Simulation summary

We ran PBEsol on r2SCAN geometries on the recoil ejection of SiCl from the surface of (111) face of silicon with one chlorine atom bonded to each outermost atom (kick 25° from the outward normal at a random open azimuth to the group SiCl as a whole, which has 3 Si-Si bonds to the surface and whose Si lies 2.06 Å below the highest atom, 1.15 nm² cell at 0 K) (remark: the same calculation in r2SCAN missed its lab check on differences between elements' cohesive energies) and found that its rigid separation energy of neutral SiCl from the surface (no atoms relaxed) is 5.94 eV.